[HSE06] intermetallic W2Ni5Pt (C2), middle one of the dopant pairs (remark: doubtful: the average over energy may be far from the value at the Fermi level itself, and can even change the other way): electronic DOS in a window of about ±0.4 eV centered on the Fermi energy = 0.291 states/eV per atom
[HSE06] ZrPo (P6_3/mmc), (10-10) facet, t_film = 16.3 Å (remark: doubtful: it includes the strain energy of another functional's geometry): surface energy per unit area = 0.6 J/m²
[PBEsol] intermetallic CeCuAl (P-62m), (10-10) facet, t_film = 5.9 Å: surface energy per unit area = 1.5 J/m²
[HSE06] Mg2AlGa3S4Se4 (P1): CBM effective mass = 0.25 m_0